Computed values

N12-SX run on scandium(III) selenide, atomically thin sheet, parallel-stacked bilayer, Se on top of Sc finished: calculated smallest valence-to-conduction band gap at the same k-point = 2.865 eV
GGA-PBEsol run on TaAlSi (P2_1/m), SL with (m, n) = (4, 4) finished: formation energy per atom = -0.3 eV atom⁻¹
PET-OMat-S (machine-learned potential) run on ordered Hf0.5Ti0.5In0.5Al0.5 (P4mm) finished: bulk modulus K = 99 GPa
r²SCAN run on scandium monotelluride (P6_3/mmc) finished: DOS near EF (about ±0.4 eV) = 0.660 states/eV per atom
SCAN run on ordered WSi0.5Ge1.5 (Amm2) finished: DOS near EF (about ±0.4 eV) = 0.168 states/eV per atom
HSE run on BaAg2ZnGe (Imm2) finished: formation energy per atom = -0.2 eV atom⁻¹
optB88-vdW run on YAgTe2 (P-3m1) (remark: doubtful: it includes the strain energy of another functional's geometry) finished: formation energy per atom = -1.0 eV atom⁻¹
PET-OMat-S (machine-learned potential) run on Ir3PtCo2 (P3m1) finished: C44 = 71.51 GPa, maximum zone-centre phonon frequency ω_max of the modelled cell = 280.3 cm-1, Poisson's ratio from the Hill-averaged bulk and shear moduli = 0.319, polycrystalline longitudinal elastic wave velocity vl = 4.755 km/s, transverse wave speed cT in a polycrystalline solid = 2.452 km/s, elastic-constant Debye temperature TD = 341.2 K
r2SCAN-L run on Zn4Ga2MgAl (C2/m), SL with (m, n) = (1, 1) finished: DOS near EF (about ±0.4 eV) = 0.299 states/eV per atom
r²SCAN run on CoPdMnNi (R3m), SL with (m, n) = (1, 1) finished: magnetization M = 1.7 μ_B/atom
GGA-PBEsol run on ordered Co3Al0.5Ga0.5 (P4/mmm), SL with (m, n) = (1, 1) finished: theoretical density = 8.439 g cm⁻³, average nearest-neighbour interatomic distance = 2.472 Å, a = 3.632 Å, c = 6.717 Å, mean interatomic distance between gallium and its 12 nearest neighbouring atoms = 2.507 Å, mean interatomic distance between aluminum and its 12 nearest neighbouring atoms = 2.503 Å
MACE-MPA-0 (machine-learned potential) run on SmSc2Pd3 (P4/mmm) finished: formation energy per atom = -0.9 eV atom⁻¹
HLE16 run on PbSeS (P21212), 2 + 2 superlattice finished: strong-absorption onset (α = 10 μm⁻¹) = 1.971 eV, R(589 nm) = 26.05 %, refractive index at 589 nm = 2.949, 589 nm extinction coefficient = 0.598, refractive index at 193 nm = 1.220, 193 nm extinction coefficient = 1.480
HSE run on ordered Co2FeAl0.5Ga0.5 (P4/mmm), SL with (m, n) = (1, 1) finished: DOS near EF (about ±0.4 eV) = 0.453 states/eV per atom, spin polarization P close to the Fermi level = -40.99 %, maximum site-projected spin moment = 3.150 μB
EAM (force field) run on CuNi (P-6m2), SL with (m, n) = (1, 1) finished: average volume per atom = 11 Å^3/atom
HSE run on ordered In2Te0.25Se0.25S0.5 (Pmm2), SL with (m, n) = (1, 1) (remark: doubtful) finished: DOS near EF (about ±0.4 eV) = 0.210 states/eV per atom
HSE run on CsKCAs2 (C2/m), SL with (m, n) = (4, 4) (remark: doubtful) finished: hole effective mass (harmonic mean over directions) = 1.140 m_0
r²SCAN run on ZrNb2N (P4/nmm) finished: theoretical density = 7.851 g cm⁻³, average nearest-neighbour interatomic distance = 2.317 Å, a = 3.316 Å, c = 11.20 Å, mean interatomic distance between zirconium and its 5 nearest neighbouring atoms = 2.317 Å
PET-OMat-S (machine-learned potential) run on CaPdAlSi (R3m) finished: shear modulus (VRH average) = 33.27 GPa, VRH-averaged elastic modulus E = 85.76 GPa, C11 = 151.8 GPa, C12 = 74.24 GPa, C13 = 31.38 GPa, C33 = 81.07 GPa
AM05 run on Ti2AgAu (Pmm2), 1 + 1 superlattice (remark: doubtful: the result may owe much to the strain of another method's geometry) finished: maximum site-projected spin moment = 0.476 μB
r²SCAN run on HfZrZnN (C2/m), SL with (m, n) = (2, 2) finished: DOS near EF (about ±0.4 eV) = 0.392 states/eV per atom
LDA run on Au4Ni (I4/mmm) (remark: doubtful: the average over energy may be far from the value at the Fermi level itself, and can even change the other way) finished: DOS near EF (about ±0.4 eV) = 0.709 states/eV per atom
HSE run on NiAl2 (Fm-3m) finished: formation energy per atom = -0.5 eV atom⁻¹
MACE-MPA-0 (machine-learned potential) run on Ce2CuAgO2S2 (P2_1/m), SL with (m, n) = (2, 2) finished: bulk modulus K = 84 GPa
GGA-PBEsol run on MoNi3 (P6_3/mmc) finished: formation energy per atom = -0.1 eV atom⁻¹
GGA-PBEsol run on AgCuAl2Se2Te2 (C2) finished: formation energy per atom = -0.4 eV atom⁻¹
SevenNet-l3i5 (machine-learned potential) run on epsilon-titanium monoxide finished: formation energy per atom = -2.5 eV atom⁻¹ [lab value: TiO (cubic, Fm-3m): formation enthalpy = -519.7 kJ/mol (298 K)]
GGA-PBEsol run on BaSrEuBi2 (P2/m), SL with (m, n) = (1, 1) finished: calculated electronic band gap = 0.0 eV
TPSS run on Zr2NbVC2N2 (P2/m), SL with (m, n) = (2, 2) (remark: doubtful: it includes the strain energy of another functional's geometry) finished: formation energy per atom = -1.0 eV atom⁻¹
vdW-DF3-opt1 run on VNiSi (P6_3/mmc) finished: DOS near EF (about ±0.4 eV) = 0.986 states/eV per atom
OFR2 run on Nb3Te (Pm-3n) finished: calculated electronic band gap = 0.0 eV [lab value: band gap = 0 eV (A15, a metal, no gap)]
LDA run on B2AsP (P-4m2), SL with (m, n) = (2, 2) finished: average volume per atom = 12 Å^3/atom